Calculated properties

Formula; Case; Functional; Remark; Result
amorphous mixed oxide of indium, gallium and zinc in the atomic proportions 4:2:3; Zn atom (bonded to 4 O at 1.87 to 2.35 Å), defect-free, quenched sample 6; r²SCAN; "such values missed their lab check; a learned potential made the glass; the sign means little, as η is near 1"; "⁶⁷Zn C_Q -33.5 MHz; quadrupole asymmetry parameter η 0.99"
amorphous ternary oxide containing gallium and zinc in a mole ratio of 1 to 5; "Zn atom (bonded to 4 O; 3.77 Å from the defect) (the higher in coupling of 2 such) at an O vacancy (charge 0; the missing O was bonded to 4 Zn; nearest metals Zn at 1.6 Å, Zn at 1.7 Å, Zn at 1.7 Å, Zn at 1.9 Å and Zn at 3.7 Å)"; r²SCAN; "such values missed their lab check; a learned potential made the glass; the sign means little, as η is near 1"; "⁶⁷Zn C_Q -24.9 MHz; quadrupole asymmetry parameter η 0.98"
amorphous ternary oxide containing gallium and zinc in a mole ratio of 1 to 1; Zn atom (bonded to 4 O at 1.94 to 2.18 Å), defect-free, quenched sample 2; r²SCAN with semicore states; "such values missed their lab check; a learned potential made the glass"; ⁶⁷Zn C_Q 25.4 MHz
low-density amorphous InGaZnO4 (4.75 g/cm³); Zn atom (bonded to 4 O at 1.94 to 2.04 Å), defect-free, quenched sample 3; r²SCAN with semicore states; "such values missed their lab check; a learned potential made the glass; the sign means little, as η is near 1"; ⁶⁷Zn C_Q 20.5 MHz
amorphous ternary oxide containing indium and zinc in a mole ratio of 1 to 1; "Zn atom (with a share of the trapped electrons; neighbours O at 1.90, 1.94 and 1.97 Å; nearest metal Zn at 3.04 Å; 2.55 Å from the defect) at an O vacancy (charge 0; the missing O was bonded to 3 In and 1 Zn; nearest metals In at 2.0 Å, In at 2.4 Å, Zn at 2.6 Å, In at 2.8 Å and Zn at 3.4 Å)"; LAK on r²SCAN geometries; "such values missed their lab check; a learned potential made the glass"; "⁶⁷Zn C_Q 45.6 MHz; quadrupole asymmetry parameter η 0.33"
amorphous mixed oxide of indium, gallium and zinc in the atomic proportions 1:3:2; "Zn atom (bonded to 4 O; 3.93 Å from the defect) at interstitial H (charge -1; as H on metal; nearest metals Zn at 1.7 Å, Zn at 1.7 Å, Ga at 2.8 Å, Ga at 3.0 Å and Ga at 3.4 Å)"; HSE06 on r²SCAN geometries; "such values missed their lab check; a learned potential made the glass; usually not the lowest form at this charge"; ⁶⁷Zn C_Q 16.7 MHz
amorphous In-Ga-Zn oxide (In:Ga:Zn = 2:1:1); "Zn atom (bonded to 4 O; 3.21 Å from the defect) at an O vacancy (charge 0; the missing O was bonded to 1 In and 2 Ga; nearest metals In at 1.5 Å, Ga at 1.7 Å, Ga at 2.8 Å, Zn at 3.2 Å and Zn at 3.3 Å)"; r²SCAN; "such values missed their lab check; a learned potential made the glass"; "⁶⁷Zn C_Q 28.3 MHz; quadrupole asymmetry parameter η 0.34"
amorphous ternary oxide containing indium and zinc in a mole ratio of 1 to 2; Zn atom (bonded to 5 O at 1.96 to 2.34 Å), defect-free, quenched sample 2; r²SCAN with semicore states; "such values missed their lab check; a learned potential made the glass"; ⁶⁷Zn C_Q -18.0 MHz
amorphous ternary oxide containing indium and zinc in a mole ratio of 1 to 3; "Zn atom (bonded to 4 O; 2.58 Å from the defect) at an O vacancy (charge +2; the missing O was bonded to 2 In and 2 Zn; nearest metals In at 2.1 Å, Zn at 2.6 Å, Zn at 2.6 Å, In at 2.7 Å and Zn at 3.2 Å)"; LAK on r²SCAN geometries; "such values missed their lab check; a learned potential made the glass; includes a lasting rearrangement of the glass"; ⁶⁷Zn C_Q -21.5 MHz
amorphous mixed oxide of indium, gallium and zinc in the atomic proportions 1:1:4; "Zn atom (bonded to 4 O; 2.68 Å from the defect) at interstitial H (charge -1; as H on metal; nearest metals Zn at 1.7 Å, Zn at 1.8 Å, Zn at 2.2 Å, Zn at 2.7 Å and Zn at 2.9 Å)"; HSE06 on r²SCAN geometries; "such values missed their lab check; a learned potential made the glass; usually not the lowest form at this charge"; ⁶⁷Zn C_Q 23.1 MHz
amorphous ternary oxide containing gallium and zinc in a mole ratio of 5 to 1; "Zn atom (bonded to 4 O; 3.47 Å from the defect) at interstitial H (charge -1; as a hydroxyl; nearest metals Ga at 2.4 Å, Ga at 2.4 Å, Zn at 2.9 Å, Ga at 2.9 Å and Ga at 3.3 Å)"; LAK on r²SCAN geometries; "such values missed their lab check; a learned potential made the glass; metals trap two of the electrons, and in HSE06 such forms are almost never as stable as charge +1"; ⁶⁷Zn C_Q 23.5 MHz
amorphous In-Ga-Zn oxide (In:Ga:Zn = 5:1:6); Zn atom (bonded to 4 O at 1.91 to 1.99 Å) (the lower in coupling of 2 such), defect-free, quenched sample 2; r²SCAN with semicore states; "such values missed their lab check; a learned potential made the glass"; ⁶⁷Zn C_Q -14.3 MHz
amorphous mixed oxide of indium, gallium and zinc in the atomic proportions 1:3:6; "Zn atom (bonded to 4 O; 3.67 Å from the defect) at interstitial H (charge +1; as a hydroxyl; nearest metals Zn at 2.5 Å, Zn at 2.5 Å, Zn at 2.5 Å, In at 2.6 Å and Zn at 3.1 Å)"; HSE06 on r²SCAN geometries; "such values missed their lab check; a learned potential made the glass"; ⁶⁷Zn C_Q 25.4 MHz
amorphous mixed oxide of indium, gallium and zinc in the atomic proportions 3:1:2; "Zn atom (bonded to 4 O; 2.54 Å from the defect) at interstitial H (charge +1; as a hydroxyl; nearest metals Zn at 2.5 Å, In at 2.7 Å, Ga at 2.8 Å, Ga at 3.0 Å and In at 3.1 Å)"; HSE06 on r²SCAN geometries; "such values missed their lab check; a learned potential made the glass; the structure isn't a minimum in HSE06; the sign means little, as η is near 1"; ⁶⁷Zn C_Q 22.7 MHz
amorphous mixed oxide of indium, gallium and zinc in the atomic proportions 1:1:2; Zn atom (bonded to 4 O at 1.87 to 2.08 Å), defect-free, quenched sample 4; LAK on r²SCAN geometries; "such values missed their lab check; a learned potential made the glass"; ⁶⁷Zn C_Q -26.8 MHz
amorphous In-Zn oxide (In:Zn = 1:5); Zn atom (bonded to 4 O at 1.97 to 2.09 Å), defect-free, quenched sample 2; LAK on r²SCAN geometries; "such values missed their lab check; a learned potential made the glass"; ⁶⁷Zn C_Q 21.7 MHz
amorphous mixed oxide of indium, gallium and zinc in the atomic proportions 2:2:1; Zn atom (bonded to 4 O at 1.95 to 1.98 Å), defect-free, quenched sample 5; r²SCAN; "such values missed their lab check; a learned potential made the glass"; "⁶⁷Zn C_Q 11.4 MHz; quadrupole asymmetry parameter η 0.66"
amorphous Ga-Zn oxide (Ga:Zn = 1:2); "Zn atom (bonded to 4 O; 3.32 Å from the defect) at interstitial H (charge +1; as a hydroxyl; nearest metals Zn at 2.5 Å, Zn at 2.7 Å, Zn at 2.8 Å, Ga at 2.8 Å and Ga at 3.1 Å)"; HSE06 on r²SCAN geometries; "such values missed their lab check; a learned potential made the glass; includes a lasting rearrangement of the glass"; ⁶⁷Zn C_Q 20.2 MHz
amorphous mixed oxide of indium, gallium and zinc in the atomic proportions 2:1:2; "Zn atom (bonded to 4 O; 3.32 Å from the defect) at an O vacancy holding one H (charge +1; as H on metal; the missing O was bonded to 2 In and 2 Zn; nearest metals Zn at 1.8 Å, Zn at 1.9 Å, In at 2.2 Å, In at 2.6 Å and Ga at 3.4 Å)"; r²SCAN; "such values missed their lab check; a learned potential made the glass"; "⁶⁷Zn C_Q 10.8 MHz; quadrupole asymmetry parameter η 0.07"
amorphous In-Ga-Zn oxide (In:Ga:Zn = 5:1:3); "Zn atom (bonded to 4 O; 3.30 Å from the defect) at an O vacancy holding one H (charge +1; as H on metal; the missing O was bonded to 2 In and 2 Zn; nearest metals Zn at 1.7 Å, In at 2.5 Å, In at 2.7 Å, Zn at 2.8 Å and Ga at 3.1 Å)"; LAK on r²SCAN geometries; "such values missed their lab check; a learned potential made the glass; includes a lasting rearrangement of the glass"; ⁶⁷Zn C_Q -22.5 MHz
amorphous mixed oxide of indium, gallium and zinc in the atomic proportions 1:2:1; Zn atom (bonded to 4 O at 1.97 to 2.04 Å), defect-free, quenched sample 2; r²SCAN; "such values missed their lab check; a learned potential made the glass"; "⁶⁷Zn C_Q 19.5 MHz; quadrupole asymmetry parameter η 0.50"